Simulation summary

r2SCAN gives ordered Hg$_{0.5}$Cd$_{0.5}$Te (P-4m2, #115) a constant-volume temperature coefficient of the bandgap at 300 K of 0.11 meV/K, a band gap ZPR at fixed lattice parameters of -15 meV and an electron-phonon renormalization of the band gap at 300 K (fixed lattice) of 31 meV.